Calculated properties

Q: What does r2SCAN give for Be12BC5 (P-3m1, #164)?
A: The shear modulus is 215 GPa and the Young's modulus is 472 GPa.

Task: estimate the r²SCAN+U result for Hf2Fe4PbSr4Ba4O16Br6 (P2/m, #10).
Answer: volume 18.5 Å³/atom

Task: estimate the r2SCAN result for Ti5C4H (I4/m, #87).
Answer: phonon-limited resistivity at 300 K along the best direction in r2SCAN 25.37 μΩ cm, ratio of the highest to the lowest resistivity by direction in r2SCAN 1.45, phonon-limited resistivity at 77 K by Ziman's formula in r2SCAN 1.45 μΩ cm, rise of the phonon-limited resistivity with temperature at 300 K in r2SCAN 0.508 % per K, Drude lifetime of the electrons at 300 K in r2SCAN 13.3 fs and plasma energy in r2SCAN 3.60 eV

Q: What does r²SCAN+rVV10 give for In2Al3Sb5 (Cmc21)?
A: The density is 4.90 g/cm³, the energy above competing phases is 8 meV/atom and the cohesive energy is 3.27 eV/atom.

Task: estimate the r²SCAN+rVV10 result for InZn2PSe2 (R3m, #160).
Answer: volume 23.6 Å³/atom

Task: estimate the r2SCAN result for SrTi2SnO6 (Amm2).
Answer: shear modulus 47 GPa and Young's modulus 118 GPa

Q: What does r2SCAN give for Nb3Ta2Cs5O10F10 (I4/m, #87)?
A: The volume is 17.6 Å³/atom.

Q: What does r2SCAN give for Dy3ZrNi4B16 (I-4m2)?
A: The volume is 9.8 Å³/atom.

Task: estimate the r²SCAN+rVV10 result for wurtzite-kesterite SnZnAg2S4 (temperature: 300).
Answer: lattice thermal conductivity along c at 300 K by the Boltzmann equation in r2SCAN 0.69 W/(m K)

Q: What does r²SCAN+rVV10 give for WSeS (P31m, #157)?
A: The static permittivity is 21.0.

Q: What does r2SCAN give for Ni3P2 (C2/m, #12)?
A: The bulk modulus is 180 GPa.

Task: estimate the r2SCAN result for the (0001) facet of HfGeBr6 (R3, #146).
Answer: surface energy 0.02 J/m2

Q: What does r2SCAN give for Ba2InUS6 (P21/c)?
A: The volume is 26.1 Å³/atom.

Q: What does r2SCAN give for ReMoW4O16F2 (C2/m, #12)?
A: The contrast of the reflectance between polarisations at 555 nm is 12 points.

Q: What does perturbation theory (r²SCAN) give for MgCd2ZnSb4 (P21) (temperature: 600, bands: hse06, carriers: electrons, doping: 19)?
A: The electronic permittivity, as AMSET was given it is 18.5.

Q: What does r²SCAN+rVV10 give for the (131) surface of In4Bi3 (Cmcm) (remark: perhaps lowered by a distortion)?
A: The surface energy is 0.57 J/m2.

Task: estimate the r2SCAN result for the (110) facet of lithiowodginite (Ta3LiO8).
Answer: ionization energy 8.95 eV

Q: What does HSEsol give for ZrTi3O8 (P2/c)?
A: The calculated band gap is 4.66 eV.

Q: What does r2SCAN give for LiZnGeTaN4 (I-4)?
A: The shear modulus is 68 GPa and the Young's modulus is 175 GPa.

Q: What does r2SCAN give for LaLuB2O6 (P-1, #2)?
A: The net moment is 0.00 μB/atom.

Q: What does HSE06 give for SnPrNaSe3 (C2, #5) (remark: 4f levels left out)?
A: The calculated least direct gap is 2.21 eV and the calculated band gap with spin-orbit coupling is 2.06 eV.

Q: What does linear response in r²SCAN give for Al4Si (I4/m, #87)?
A: The electron-phonon coupling λ is 0.67.

Task: estimate the HSE06 result for Ca3SrO4 (Pm-3m, #221).
Answer: calculated band gap 5.02 eV

Q: What does r²SCAN+U give for paramelaconite (Cu4O3)?
A: The shear modulus is 21 GPa and the Young's modulus is 61 GPa.